Calculated properties

## monoclinic AgAu2(001) (P2/m, #10)
DFT-r2SCAN results
E_vac − E_F: 5.18 eV

## cubic K6MgSi8 (Pa-3, #205)
the study of doping limits (r²SCAN, against HSE06's band edges) results
p-type Fermi-level pinning energy above the valence-band maximum: 1.82 eV
n-type doping limit below the CBM: 0.06 eV
min(n-type doping limit below CBM, p-type doping limit above VBM): 0.06 eV

## rhombohedral ordered GaSb0.125As0.875 (R3m, #160)
DFT-r2SCAN results
density ρ: 5.31 g cm⁻³
ΔE vs. competing phases: 17 meV per atom
E_coh: 3.23 eV/atom

## monoclinic RuIrSbTeS2(100) (P2_1, #4)
r²SCAN+rVV10 results
surface energy σ: 1.37 J m⁻²

## cubic Mg3GaN (Pm-3m, #221)
DFT-r2SCAN results
modulus of rigidity: 59 GPa
E: 143 GPa

## tetragonal ordered AlSb0.5As0.5 (P-4m2, #115)
r²SCAN+rVV10 results
average volume per atom: 25.8 Å³/atom

## cubic Laves phase HfW2(100)
DFT-PBEsol results
surface energy σ: 3.49 J m⁻²

## Mg2ZnBeTe4 (I-4)
DFT-HSE06 results
p-type Fermi surface complexity factor calculated with the HSE06 hybrid functional: 1.7
minimum effective mass of holes over all directions at the HSE06 level: 0.62 m₀
HSE06 hole effective mass along the heaviest direction: 0.65 m₀
min[E_VB1(k) − E_VB2(k)] for the top two valence bands near the VBM (HSE06): 0.01 eV
assured N_v*K* for holes (HSE06): 1.7
assured HSE06 hole DOS effective mass: 0.91 m₀

## triclinic Ag8Mn7ThF48 (P1, #1)
r²SCAN+U results
modulus of rigidity: 13 GPa
E: 34 GPa

## monoclinic Hf6AgC4S4 (P2/m, #10)
DFT-r2SCAN results
modulus of rigidity: 55 GPa
E: 140 GPa

## cubic Sr4Ca3Pd17 (P-43m, #215)
DFT-r2SCAN results
average volume per atom: 19.1 Å³/atom

## triclinic Ir8As8Te3Se5 (P1, #1)
r²SCAN+rVV10 results
density ρ: 10.93 g cm⁻³
ΔE vs. competing phases: 20 meV per atom
E_coh: 4.97 eV/atom

## tetragonal CuZnSiP5 (I-4, #82)
DFT-r2SCAN results
E_f: -0.23 eV/atom

## hexagonal Ca2Ta3N6(11-22) (P6_3/mcm, #193)
DFT-r2SCAN results
remark: perhaps lowered by a distortion
surface energy σ: 0.41 J m⁻²

## AuMoN2 (P63/mmc), (10-11) surface
DFT-PBEsol results
surface energy σ: 2.04 J m⁻²

## Li7CuGa8S16 (P-4)
r²SCAN+rVV10 results
average volume per atom: 19.5 Å³/atom

## La3Th2Si3C (P63/mcm)
DFT-r2SCAN results
E_f: -0.53 eV/atom

## monoclinic NbCu2Au15In2(011) (C2/m, #12)
DFT-r2SCAN results
E_vac − E_F: 4.54 eV

## rhombohedral CsNbF6 (cesium hexafluoroniobate) (R-3, #148)
DFT-HSE06 results
theoretical bandgap: 7.67 eV

## tetragonal Sr2ZrGeO6(121) (I4/m, #87)
DFT-r2SCAN results
surface energy σ: 1.40 J m⁻²

## rhombohedral BaNi3O7 (R-3, #148)
r²SCAN+U results
density ρ: 4.95 g cm⁻³
ΔE vs. competing phases: 112 meV per atom

## NaZnN (I4/mmm)
r²SCAN+rVV10 results
theoretical bandgap: 0.40 eV

## orthorhombic Mn2GeO6(001) (Pmma, #51)
DFT-r2SCAN results
cation-site NH3 adsorption energy: -1.76 eV

## trigonal Y2BiO2(01-11) (P-3m1, #164)
DFT-r2SCAN results
E_vac − E_F: 3.74 eV